Computed values

cubic Br$_{6}$Cs$_{2}$Th (Fm-3m, #225) by hybrid DFT (HSE06) → crystallographic density D$_{x}$ 4.276 g/cm³, average nearest-neighbour interatomic distance 3.107 angstrom, a-axis length 11.49 angstrom, average distance from the Br site to its first coordination shell 2.833 angstrom
tetragonal Ba$_{2}$CdNRu (P4/mmm, #123) by DFT (r2SCAN) → mean density of states in a window of roughly ±0.2 eV centred on E$_{F}$ 0.516 states/eV per atom, VRH shear modulus G 28.19 GPa, Young's modulus E in the Hill approximation 72.79 GPa, C$_{11}$ 93.72 GPa, C$_{12}$ 12.35 GPa, C$_{13}$ 30.07 GPa
trigonal AsGaN$_{3}$Sc$_{3}$ (P3m1, #156) by WC → calculated electronic band gap 0.0 eV
Sc2GeAt2 (R-3m), -2% biaxial strain in the (0001) plane by HSE06+D3(BJ) (remark: doubtful) → calculated electronic band gap 0.3 eV
tetragonal Ag$_{2}$MgPd$_{5}$ (I4/mmm, #139) by DFT-PBEsol → bulk modulus B 155 GPa
OsRuRh8 (P2/m), -2% biaxial strain in the (100) plane by DFT (r2SCAN) → mean atomic volume 13 Å³ per atom
TiNiCu2 (P21/m), +1% biaxial strain in the (001) plane by hybrid DFT (HSE06) → mean density of states in a window of roughly ±0.2 eV centred on E$_{F}$ 0.302 states/eV per atom, E$_{strain}$ 1.925 meV/atom, direction-averaged in-plane stress σ$_{ip}$ (positive for tension) 2.520 GPa
trigonal HfNbS$_{6}$Sn (P-31c, #163) by r2SCAN+D3(BJ) → crystallographic density D$_{x}$ 4.880 g/cm³, average nearest-neighbour interatomic distance 2.498 angstrom, a-axis length 6.293 angstrom, c-axis length 11.56 angstrom
tetragonal CdF$_{6}$Hf (P4/mmm, #123), P4/mmm order with 67% unlike pairs by DFT (r2SCAN) → crystallographic density D$_{x}$ 4.433 g/cm³, average nearest-neighbour interatomic distance 2.006 angstrom
tetragonal Al$_{8}$Cu$_{4}$Np (I4/mmm, #139), +4.5% biaxial strain in the (001) plane by PBEsol+SOC (remark: doubtful) → mean density of states in a window of roughly ±0.4 eV centred on E$_{F}$ 0.794 states/eV per atom, largest local spin magnetic moment μ$_{spin}$ 0.002 Bohr magnetons
tetragonal ordered Hf$_{0.5}$Zr$_{0.5}$Si (P4/mmm, #123), +2% uniaxial strain along [100] by DFT (r2SCAN) → frequency of the lowest Γ-point optical mode (negative values denote imaginary frequencies) 97.28 1/cm
CdFeC2O6 (R-3), spins alternating (0001) planes by DFT-PBEsol (remark: doubtful: the cells may be in different spin or electronic states, so their differences needn't come from the stated change) → ΔE relative to the FM-initialized calculation 1.99 meV per Fe atom
triclinic C$_{2}$ClNO (P-1, #2), at 1.5 GPa by r2SCAN+D3(BJ) → mean atomic volume 15 Å³ per atom
cubic NiO$_{6}$Sr$_{2}$Ta (Fm-3m, #225), spins alternating (001) planes by hybrid DFT (HSE06) → calculated electronic band gap 0.0 eV
V6PdGa (Pm-3) by MACE-MPA-0 (machine-learned potential) → VRH shear modulus G 47.49 GPa, Young's modulus E in the Hill approximation 127.7 GPa, C$_{11}$ 196.7 GPa, C$_{12}$ 107.5 GPa, C$_{44}$ 49.53 GPa, Poisson's ratio (Hill) 0.345
D03 GaMn$_{3}$ by DFT-PBEsol (remark: not the ground state) → bulk modulus B 227 GPa
tetragonal barium zirconate (BaZrO$_{3}$) (I4/mcm, #140), +2.25% shear strain between [100] and [001] by optPBE-vdW → onset energy of strong light absorption (abs. coeff. 10/μm) 4.044 eV, R at 589 nm 15.38 %, n at 589 nm 2.291, absorption index k at 589 nm 0.000, n at 193 nm 1.771, absorption index k at 193 nm 1.527
Au2In3Sb2 (Fmm2), at 2 GPa by DFT-PBEsol → mean atomic volume 22 Å³ per atom
trigonal CLu$_{2}$N$_{2}$O$_{2}$ (P-3m1, #164) by DFT (r2SCAN) → mean atomic volume 13 Å³ per atom
tetragonal Fe$_{5}$Pt$_{2}$Rh (I4/mmm, #139), +2% biaxial strain in the (001) plane by DFT (LDA) → mean density of states in a window of roughly ±0.2 eV centred on E$_{F}$ 1.365 states/eV per atom, electron spin polarization in an energy window around E$_{F}$ -7.24 %, largest local spin magnetic moment μ$_{spin}$ 2.593 Bohr magnetons
alpha-tetrathiafulvalene (C6H4S4) (P21/c), at 6 GPa by r2SCAN+D3(BJ) → longest center-to-vertex distance in the C coordination polyhedron 1.344 angstrom, relative change in volume ΔV/V$_{0}$ -19.54 %
tetragonal Cd$_{4}$SSb$_{2}$ (I4/mmm, #139) by r2SCAN+SOC → mean atomic volume 28 Å³ per atom
Fe5Pt4Ni (P4/mmm), +0.75% uniaxial strain along [001] by PET-OMat-S (machine-learned potential) → E$_{strain}$ 0.520 meV/atom, applied uniaxial stress (σ > 0 for tension) 1.682 GPa
rhombohedral C$_{2}$GaNb$_{4}$ (R-3m, #166) by DFT-PBEsol → mean atomic volume 14 Å³ per atom